Simulation summary

According to DFT-r2SCAN, CrMo2Si (P4_2/mmc, tetragonal) has a theoretical energy band gap of 0.0 eV.